- Sc4As3Te [Pm-3m, no. 221], H_{i}: r2SCAN+rVV10 (remark: in a cell of 8 atoms) binding energy of one added H atom -0.80 eV, volume that one added H atom takes up 3.6 Å³
- rock-salt YN [Fm-3m], interstitial H: DFT-r2SCAN (remark: may include the filling of a band) binding energy of one added H atom -0.67 eV
- InSnTe2 [R-3m, no. 166], H_{i}: DFT-r2SCAN (remark: sensitive to the k-mesh) binding energy of one added H atom -0.82 eV
- LiIrAl2 [Fm-3m, no. 225], H_{i}: DFT-r2SCAN binding energy of one added H atom -0.63 eV, volume that one added H atom takes up 4.3 Å³, change of the cell's net moment with one H atom added 0.00 μB
- Y3ScSb4 [Pm-3m], interstitial H: r2SCAN+rVV10 binding energy of one added H atom -0.98 eV, volume that one added H atom takes up 0.8 Å³, change of the cell's net moment with one H atom added 0.00 μB
- Mo17FeSi36 [P4/mmm, no. 123], H_{i}: DFT-r2SCAN binding energy of one added H atom -1.19 eV, volume that one added H atom takes up 3.7 Å³, change of the cell's net moment with one H atom added 0.01 μB
- FeCo3Al4 [Im-3m, no. 229], H_{i}: DFT-r2SCAN binding energy of one added H atom -0.51 eV, volume that one added H atom takes up 5.0 Å³, change of the cell's net moment with one H atom added 0.89 μB
- Ca3Pd15Bi2 [P-6m2], interstitial H: DFT-r2SCAN binding energy of one added H atom 0.79 eV, volume that one added H atom takes up 3.0 Å³